{"formula": "rhombohedral InGaZnO4 (R3m) with B substituting for 25% of the Zn (3.1×10²¹ dopants per cm³)", "case": "crystal with Ga and Zn in separate layers, periodic array of neutral dopants, at the undoped r2SCAN lattice, site symmetry m, no spin-orbit coupling", "xc": "r2SCAN", "remark": "the same calculation in HSE06 missed its lab check; the host is distorted throughout the cell; another form is close in energy, and other methods may prefer it", "optical effective mass along c (undoped host with as many electrons in rigid bands) [m_e]": 1.01, "optical effective mass perpendicular to c (undoped host with as many electrons in rigid bands) [m_e]": 0.561}
{"formula": "amorphous GaZnO_x (Ga/Zn = 2/1)", "case": "O atom (bonded to 3 Ga; 2.47 Å from the defect) at interstitial H (charge -1; as H on metal; nearest metals Ga at 1.6 Å, Zn at 1.8 Å, Ga at 2.9 Å, Ga at 3.2 Å and Zn at 3.2 Å)", "xc": "HSE06 on r²SCAN geometries", "remark": "such values missed their lab check; a learned potential made the glass; usually not the lowest form at this charge", "quadrupole coupling C_Q of ¹⁷O [MHz]": -4.69}